Simulation summary

When substitutional Ga on the Mg site (GaMg) in Ca₂MgAg₄Al₃ in P-4m2 (1 in every 4 substituted) is calculated with AM05 (remark: doubtful: it includes the strain energy of another functional's geometry), the energy of substitution is -0.10 eV. When substitutional Li on the Na site (LiNa) in NaC in Immm (1 in every 16 substituted) is calculated with DFT-HSE06 (remark: doubtful: it includes the strain energy of another functional's geometry), the energy of substitution is -0.17 eV. When substitutional Cd on the Ca site (CdCa) (4-fold site) in Ca₃SnF₂ in Cmcm (1 in every 12 substituted) is calculated with DFT-PBEsol, the energy of substitution is 2.44 eV. When substitutional Co on the Si site (CoSi) (site 1 of 3) in Ta₅Si₃ in Fmmm (1 in every 12 substituted) is calculated with DFT-HSE06 (remark: doubtful), the energy of substitution is 2.46 eV.